DFT results

- Lu6WBi2 [No. 189], (21-30)-oriented surface: r²SCAN surface energy γ 1.01 J/m2
- Ir3B2 [No. 43], dilute solid solution of copper: r²SCAN enthalpy of solution of Cu 0.41 eV, ΔH_sol(Cu) at saturation 0.45 eV, change in supercell volume due to one Cu atom -1.7 Å^3, excess of the dissolution enthalpy at saturation over its element-referenced value 0.04 eV
- LaIr2Ge2 [P4/nmm]: r²SCAN magnetic moment per atom 0.00 μB per atom
- HfTi4N6 [No. 63]: r²SCAN bulk modulus B 267 GPa
- In5Pb [No. 65]: r²SCAN bulk modulus B 42 GPa
- W2In [P-3m1]: r²SCAN magnetic moment per atom 0.00 μB per atom
- CsLa2CuSe4 [Cmcm]: r2SCAN+rVV10 formation energy -1.83 eV atom⁻¹
- SmMo6S8 [R-3], (11-20) surface: r²SCAN non-dissociative CH4 adsorption energy with the r2SCAN functional -0.24 eV
- AlZr4N3 [P63/mmc], neutral N vacancy: r²SCAN net magnetic moment of the vacancy supercell relative to the pristine supercell 0.00 μB
- Sr3Ga2O6 [No. 1]: r2SCAN+rVV10 density 4.71 g/cm³, energy relative to competing phases 45 meV per atom, atomization energy per atom 5.31 eV atom⁻¹
- Gd3GaO6 [No. 36]: HSE calculated Eg (direct) 5.43 eV
- Y3SiN2 [No. 59], (102)-oriented surface: r2SCAN+rVV10 surface energy γ 1.43 J/m2